{"formula": "perovskite BaZrO3:Ca (1 Ca_Ba per 8 f.u.)", "case": "stress σ = 0", "xc": "PBEsol", "remark": "not checked against measurements", "relative energy ΔE referenced to 0.875 perovskite BaZrO3 and 0.125 perovskite CaZrO3 [meV per formula unit]": 85.4}
{"formula": "amorphous oxide with a metal composition of In:Ga:Zn = 2:2:1", "case": "O atom (bonded to 1 In, 1 Ga and 2 Zn; 3.31 Å from the defect) at interstitial H (charge -1; as H on metal; nearest metals Zn at 1.6 Å, In at 1.9 Å, In at 3.0 Å, Zn at 3.3 Å and Zn at 3.3 Å)", "xc": "LAK on r2SCAN geometries", "remark": "such values missed their lab check; a learned potential made the glass; usually not the lowest form at this charge; includes a lasting rearrangement of the glass", "¹⁷O quadrupolar coupling constant C_Q [MHz]": 2.34}
{"formula": "low quartz (silica)", "case": "H_i-Hf_Si, charge 0, spin 1/2, about C1 symmetry, nucleus: O with 1 Si at 1.60 Å and 1 Hf at 1.93 Å, 2.43 Å from the atom with the most spin", "xc": "r2SCAN on HSE06 geometries", "remark": "this charge is never the stable one", "¹⁷O quadrupolar coupling constant CQ [MHz]": -2.60, "Voronoi spin population of the atom [electrons]": 0.039}
{"formula": "aqueous-phase H2O2 oxidation of the Si-H bond in SiHF2-H", "case": "reactants plus 3 explicit H2O, etchant conc. 1 M, multistep oxidative route", "xc": "ωB97M-V/C-PCM//B3LYP-D4", "remark": "this method missed its lab check", "G_rel of the reactant complex (RC) at 25 °C, with the infinitely separated reactants set to zero [kJ/mol]": 22.4, "Gibbs free energy of the first transition state (Si-O bond formation and H transfer) relative to the separated reactants at 25 °C [kJ/mol]": 42.8, "ΔG of the adduct intermediate with respect to the separate reactants at 25 °C [kJ/mol]": 38.2, "Gibbs energy of the second transition state relative to the separated reactants (Si-O forms, H-O forms, Si-H breaks, O-O breaks and H transfer, 25 °C) [kJ/mol]": 88.1, "free energy of the product complex with respect to the isolated reactants at 25 °C [kJ/mol]": -437.9}
{"formula": "surface reaction CO2(a) → CO(a) + O(a) on Ru(0001) at a pre-existing CO coverage of 9.8 nm⁻²", "case": "periodic surface cell of 1.02 square nanometres", "xc": "optB88-vdW//rev-vdW-DF2", "remark": "not checked against measurements", "reaction energy at infinite separation of the adsorbed species [eV]": -0.56}
{"formula": "N on O's site in amorphous In-Zn oxide (In:Zn = 1:3)", "case": "at an O site originally bonded to Zn at 1.99 Å, Zn at 2.02 Å, In at 2.13 Å, In at 2.30 Å, Fermi level at the conduction band minimum, against ½N2 and ½O2", "xc": "HISS", "remark": "a learned potential made the glass; not checked against measurements, and a related check on crystals missed; one site in one model", "formation energy in charge state +1 [eV]": 6.63, "formation energy in charge state -1 [eV]": 3.51}
{"formula": "bare Si(100) slab with p(2×2) dimer buckling", "case": "S atom (in F3S; bonded to 3 F, and to Si of the surface) of reacted SF6 (split into F3S (on Si) and 3 × F (on Si)), adsorbate coverage of 0.85 per nm²", "xc": "r2SCAN ΔSCF on r2SCAN+rVV10 geometries", "remark": "not checked against measurements; other products may be lower; less sure, as electrons probably drifted into a level that the hole pulls down", "sulfur 2p3/2 core-electron binding energy shift (ΔCEBE) from S bonded to 6 F in gaseous SF6 [eV]": -8.63, "S 2p3/2 BE shift due to final-state effects, referenced to S with 6 bonded F neighbors in SF6 vapor [eV]": -3.01}
{"formula": "bare (111)-oriented copper surface", "case": "ordered monolayer of the carboxylic acid C9H18O2 (R-COOH → RCOO* + ½ H2, R = octyl), 5.21 molecules per square nanometre, with 2 in the computational cell", "xc": "rev-vdW-DF2", "remark": "this kind of calculation missed its lab check; such tilts were far too large", "average tail tilt angle from the surface normal [deg]": 24.5}
{"formula": "F on O's site in amorphous InGaZnO4 (cooled at 270 K/ps)", "case": "at an O site originally bonded to Ga at 1.80 Å, In at 2.16 Å, In at 2.17 Å", "xc": "r2SCAN", "remark": "a learned potential made the glass; not checked against measurements; one site in one model; in a larger cell the conduction band may take its electrons", "(+1/-1) level's depth below the conduction band minimum [eV]": -0.41}
{"formula": "CsCl-type ScRu", "case": "grain-boundary-free, perfectly rough surfaces (p = 0), orientationally averaged", "xc": "r2SCAN + SOC + a Boltzmann size-effect model", "remark": "not checked against measurements; its bulk resistivity comes from a calculation that missed its lab check", "electrical resistivity as a 5 nm thin film at 295 K [μΩ·cm]": 14.3, "electrical resistivity as a 10 nm thin film at 295 K [μΩ·cm]": 10.7, "electrical resistivity as a 20 nm thin film at 295 K [μΩ·cm]": 8.84, "electrical resistivity as a 50 nm thin film at 295 K [μΩ·cm]": 7.73}
{"formula": "amorphous W36Si14N50 with one added Ag atom", "case": "largest interstitial voids as initial sites, relaxed, arithmetic mean over sites", "xc": "r2SCAN", "remark": "a learned potential made the glass", "Ag Bader charge at the local minimum [e]": 0.42, "Bader atomic volume of Ag in the relaxed resting position [Å3]": 17.8, "local moment on the Ag atom at its resting site [μB]": 0.0, "nearest-neighbor distance of Ag in the relaxed structure [Å]": 2.23}
{"formula": "gaseous CHI", "case": "name: iodomethylene", "xc": "B2GP-PLYP-D3(BJ)//ωB97X-D3(BJ)", "remark": "a ground state's spin is unsure", "electronic energy of the triplet state with respect to the singlet state [eV]": 0.02}